## the sixth transition state in the aqueous cleavage of the Si-N bond of Si(NH2)2(OH)-N(SiH3)2 (a cluster model of silicon nitride) by HF with H3O⁺, 3 further explicit waters, etchant at 1 mol/L, its parts already together, associative path; at this point: Si-N breaks
ωB97M-V/SMD//B3LYP-D4 results
Wiberg bond order (WBO) of the silicon–nitrogen bond to the leaving group: 0.14
net atomic charge of the silicon centre from intrinsic atomic orbitals: 1.86 e
intrinsic atomic orbital (IAO) charge of the departing nitrogen: -1.15 e

## cyclo[C(CH2CH3)(SiCl2)CHCHCHCH] adsorbed on RuSi(110) (CsCl structure) with mixed Ru/Si termination
rev-vdW-DF2 results
remark: this method missed its lab check
formation energy ΔEf with respect to gaseous CH4, SiH4, HCl and H2: 3.30 eV

## TiN(111), with a full layer of O in the places of the next N, and H on one O in three, reaction O-H* + HfCp2Me2 → O-Hf(C5H5)Me2* + CpH (HfCp2Me2 = bis(cyclopentadienyl)dimethylhafnium), 0.93 nm² cell, gas at 10 Pa
transition-state theory on r2SCAN+rVV10 results
remark: this method missed its lab check on sticking probabilities; a lower path may exist; a structure isn't fully relaxed; crowded by its periodic images; the path was followed in a higher electronic state; the saddle may be that of another motion; with estimated vibrations
log₁₀ of the Arrhenius prefactor for the surface reaction starting from the adsorbed state, in s⁻¹, at 250 °C: 12.9
base-10 logarithm of the unimolecular rate constant from the adsorbed state in s⁻¹ at 250 °C: -3.8

## SiH2F* -> SiH2* + F* on IrSi(011) with Si termination, in the b < a < c setting
harmonic transition-state theory on optB88-vdW//rev-vdW-DF2 results
remark: the same calculation in rev-vdW-DF2 missed its lab check on barriers; the saddle has no imaginary mode on a rigid slab
log10 of the rate constant of the forward reaction in s⁻¹ at 200 °C: 9.4
log10 of the rate constant of the forward reaction in s⁻¹ at 300 °C: 10.0
log10 of the rate constant of the forward reaction in s⁻¹ at 400 °C: 10.4
log10 of the reverse rate coefficient in s⁻¹ per surface site at 300 °C, for unit coverages of the reacting species: 7.1

## gaseous FeBr⁺, cation of: iron monobromide
ωB97M-V//ωB97X-D3(BJ) results
spin degeneracy of the electronic ground state: 5

## amorphous In-Ga-Zn oxide (In:Ga:Zn = 2:1:2), Zn atom (bonded to 4 O; 3.46 Å from the defect) at interstitial H (charge -1; as H on metal; nearest metals In at 1.9 Å, In at 2.0 Å, Zn at 3.1 Å, Zn at 3.2 Å and In at 3.3 Å)
HSE06 on r2SCAN geometries results
remark: such values missed their lab check; a learned potential made the glass; the structure isn't a minimum in HSE06; usually not the lowest form at this charge
⁶⁷Zn C_Q: -25.3 MHz

## OH-terminated monoclinic HfO2(-111) (2.3 terminal and 2.3 bridging OH nm⁻²), reaction SiMe3(NMe2) → SiMe3* + NMe2* (with further changes of bonds; SiMe3(NMe2) = (dimethylamino)trimethylsilane), supercell area 1.31 nm², p_gas = 10 Pa
transition-state theory on rev-vdW-DF2//r2SCAN+rVV10 results
remark: this method missed its lab check on sticking probabilities; a lower path may exist; with estimated vibrations
base-10 logarithm of the unimolecular rate constant from the adsorbed state in s⁻¹ at 250 °C: 0.9

## reaction MoF5(gas) + 13/2 SiHCl3(gas) ⟶ MoSi2(solid) + 13/4 SiCl4(gas) + 5/4 SiF4(gas) + 13/2 HCl(gas)
CCSD(T) with measured sublimation enthalpies and rev-vdW-DF2's formation energy of the solid results
ΔH_298K for the reaction: -4.59 eV

## Cu(111) (clean surface), reaction HfCp(NMe2)3 → Hf(C5H5)(NMe2)2* + NMe2* (HfCp(NMe2)3 = (cyclopentadienyl)tris(dimethylamido)hafnium) at a full inhibitor layer of acetylacetone (enol) (bound by Hacac → C5H7O2* + ½ H2; 2.7 per nm²), less one molecule per cell,, supercell area 1.48 nm², p_gas = 10 Pa
transition-state theory on r2SCAN+rVV10 results
remark: not checked against measurements; an unconfirmed saddle; the inhibitors move aside, over an unknown barrier; the product can fall back, so it assumes a further step that takes 1 s; with estimated vibrations
lg(r_net / s⁻¹) per site, competing pathways excluded, T = 150 °C: -15.4
lg(r_net / s⁻¹) per site, competing pathways excluded, T = 250 °C: -15.7
lg(r_net / s⁻¹) per site, competing pathways excluded, T = 350 °C: -16.0

## monoclinic GaInO4Zn in P2/m, substitutional P on the O site (PO), cations ordered, O site, first shell of 3 In + 1 Zn with mean distance 2.12 Å, m_tot = 0 μB at q = +7 and 1 μB at q = +6, metastable (not lowest-energy) state at q = +6
r2SCAN results
remark: it has rearranged away from the named sites; one charge is never the lowest (negative U); an unsure charge correction; from an extrapolated curve; such barriers missed their lab check, and real ones can be far lower
classical thermal barrier for electron capture from the 1D configuration-coordinate model, starting charge state +7: 0.00 eV
Marcus activation energy for electron capture by the defect in charge state +7: 0.00 eV
activation barrier for capture of a hole at charge +6, Marcus model: 0.01 eV

## 4H-CSi, interstitial Li (Li_i), most stable configuration on the diffusion path
HSE06 results
remark: a rival form or path lies close; not checked against measurements
minimum principal component of the elastic dipole tensor, charge state +1, Fermi level at the valence band maximum (positive for expansion): 3.7 eV
second-largest principal value of the elastic dipole tensor Pij at q = +1 with the Fermi level at the valence band edge (positive sign for expansion): 8.2 eV
largest elastic dipole eigenvalue at charge +1, Fermi energy at the valence-band maximum (positive if the lattice expands): 8.2 eV

## gas-phase reaction Rh(CH2CHCHCH2)Cp → Rh(CH2CHCHCH2) + Cp
a collision-limit estimate on ωB97M(2)//PBE0-D3(BJ) with Lindemann falloff results
remark: not checked against measurements; far from the other functionals
log10 of an upper bound on the rate constant in s⁻¹ at 300 °C, in 100 Pa of N2: -22.3

## monoclinic (P21/c) ZrO2 with Al on 6.25% of the cation sites and W on 3.12% of the cation sites, stress-free, one quasi-random Zr29Al2WO64 cell
r2SCAN+rVV10 results
ECN(Al): 5.3
average bond length of Al: 1.939 Å
ECN(Zr): 6.6
average bond length of Zr: 2.133 Å
ECN(W): 5.9
average bond length of W: 1.946 Å

## amorphous In-Ga-Zn oxide (In:Ga:Zn = 4:2:3), O atom (bonded to 2 In and 1 Ga; 2.85 Å from the defect) at an O vacancy holding one H (charge +1; as H on metal; the missing O was bonded to 1 In, 1 Ga and 1 Zn; nearest metals Ga at 2.0 Å, Zn at 2.0 Å, In at 2.2 Å, In at 3.2 Å and In at 3.3 Å)
LAK on r2SCAN geometries results
remark: such values missed their lab check; a learned potential made the glass; includes a lasting rearrangement of the glass
oxygen-17 quadrupolar coupling C_Q: 4.96 MHz

## α-PbO2-type TiO2 with 1 W for Ti and 2 N for O in 8 formula units, lowest arrangement found, stress-free, space group C2
r2SCAN+rVV10 results
remark: not checked against measurements; the α-PbO2-type cell's phonons weren't tested
average Ti bond length: 1.950 Å
effective co-ordination number of titanium: 5.5
average W bond length: 1.911 Å
effective co-ordination number of tungsten: 5

## aqueous-phase reaction of HF plus H3O⁺ with the hafnium silicate model cluster Hf(OH)3–OSi(OH)3 that breaks the Hf–O bond, microsolvated by 3 additional H2O, c(preassociated etchant) = 1 mol/L, entering ligand first adds to the metal center
PBE0-D3(BJ)/SMD//B3LYP-D4 results
remark: this method missed its lab check; the metal has fewer neighbors than in many solids, so may react far more easily than its film; the metal may hold too few waters; ωB97M-V's barriers on metals are below measured ones; forms with a further bridge, which can be much lower, were left out
Gibbs free energy barrier at 25 °C (largest rise from the reactants or any preceding minimum): 67.0 kJ/mol
log10 k (Eyring, per bond, k in s⁻¹, 25 °C, 1 M preassociated etchant): 1.1

## tetragonal Si2W in I4/mmm, interstitial Mg (Mg_i)
PBEsol on r2SCAN geometries results
remark: not checked against measurements; may not be converged with the cell's size; it pushes an atom of Si off its site
solution energy of Mg relative to bulk Mg: 6.79 eV

## an isolated pair of neutral N and Ti atoms, lowest electronic state found, positive if the Ti end is positive
scalar-relativistic r2SCAN results
dipole moment at R = 0.8 Å: -3.10 D
dipole moment at R = 0.9 Å: -2.82 D
dipole moment at R = 1 Å: -1.97 D
dipole moment at R = 1.1 Å: -0.89 D
dipole moment at R = 1.2 Å: 0.25 D
dipole moment at R = 1.3 Å: 1.32 D

## vapor-phase oxidative addition (OA) step Pt(CH3)2 + N2H4 → Pt(CH3)2(NH2)2
PBE0-D3(BJ)//ωB97X-D3(BJ) results
remark: the same calculation in ωB97M-V missed its lab check on transition metals' reaction enthalpies
ΔrH(298 K): -112.0 kJ/mol

## reaction CF3CH2CH3(g) + e⁻ → CF3CH2CH2(g) + H⁻(g), parent molecule: 1,1,1-trifluoropropane
r2SCAN-D4//ωB97X-D3(BJ) results
remark: not checked against measurements
thermochemical threshold at 0 K: 3.45 eV

## reaction Ru(dmbd)(CO)3(g) + 5/4 CH3CH2OH(g) → Ru(s) + 5/4 dmbd(g) + 5/4 CH3CHO(g) + 3/2 CO2(g), dmbd: 2,3-dimethylbutadiene
rev-vdW-DF2 results
remark: this method missed its lab check, putting depositions too far uphill
electronic energy of reaction: 0.13 eV
free energy of reaction, ΔGr, at 200 °C and a partial pressure of 1 bar for each gas: -1.10 eV
free energy of reaction, ΔGr, at 300 °C and a partial pressure of 1 bar for each gas: -1.33 eV
free energy of reaction, ΔGr, at 400 °C and a partial pressure of 1 bar for each gas: -1.56 eV

## loss of F from Al(N(CH3)2)3F* to form Al(N(CH3)2)3* + F* on the IrAl(110) facet with a mixed aluminum–iridium top layer
RPBE//rev-vdW-DF2 results
activation energy from the adsorbed reactant: 0.69 eV

## As_Si substitutional defect at the (111) twin boundary in MnP-type NiSi, areal solute density 1/1.14 nm⁻²
RPBE results
remark: not checked against measurements; the cut leaves faces that lie above the crystal's plain ones
change in Griffith work of interfacial separation per solute atom (Rice-Wang, negative if embrittling), solute at the energetically preferred site on either fracture surface: -1.06 eV

## the gas-phase dissociative ionization e⁻ + ZnEt(NHMe) → ZnEt⁺ + NHMe + 2 e⁻
PBE0-D3(BJ)//ωB97X-D3(BJ) results
remark: not checked against measurements
thermochemical threshold at 0 K: 10.00 eV